Simulation summary

Task: estimate the r2SCAN+U result for Ag2MnF5 [C2/c].
Answer: convex hull distance ΔE_hull 0.0 meV per atom and mass density 5.47 g cm⁻³

Task: estimate the r²SCAN result for Ca4Au5Si3 [Cm].
Answer: Fermi-level density of states 0.37 per eV per atom

Task: estimate the r²SCAN result for La3Co7Ni2 [R-3m].
Answer: La 5d PDOS per atom integrated over occupied states 2.7, occupied La 5d band center relative to the Fermi level -2.56 eV, La 4f PDOS per atom integrated over occupied states 0.3, occupied La 4f band center relative to the Fermi level -1.69 eV, Co 3d PDOS per atom integrated over occupied states 7.8 and occupied Co 3d band center relative to the Fermi level -2.28 eV

Q: What does r²SCAN give for Ni6Be5B [Cmmm]?
A: The absorptive part of the interband relative permittivity at 0.5 eV is 48, the absorptive part of the interband relative permittivity at 0.75 eV is 24, the absorptive part of the interband relative permittivity at 1 eV is 17, the absorptive part of the interband relative permittivity at 1.25 eV is 14, the absorptive part of the interband relative permittivity at 1.5 eV is 13 and the absorptive part of the interband relative permittivity at 2 eV is 14.